Simulation summary

When the reaction HCOOH* → CHOH* + O* on Ir(111) precovered with 1.9 acac per nm² (1.61 nm² cell, acac: acetylacetonate) is calculated with rev-vdW-DF2, the O-C separation at the saddle point for the dissociating bond is 1.98 Å, the ν$_{imag}$ of the transition state (magnitude, slab frozen) is 325 1/cm, the Bader charge on the adsorbate in the transition state (net) is -0.52 e and the zero-point energy contribution to the forward activation barrier is -0.03 eV.
We ran rev-vdW-DF2 on the dissociation of adsorbed HCOOH into adsorbed CHOH and O on Ru(10$\bar{1}$5) at an EtCp precoverage of 1.8 nm⁻² (1.69 nm² cell) and found that its O-C separation at the saddle point for the dissociating bond is 1.93 Å, its ν$_{imag}$ of the transition state (magnitude, slab frozen) is 269 1/cm, its Bader charge on the adsorbate in the transition state (net) is -0.75 e and its zero-point energy contribution to the forward activation barrier is -0.06 eV.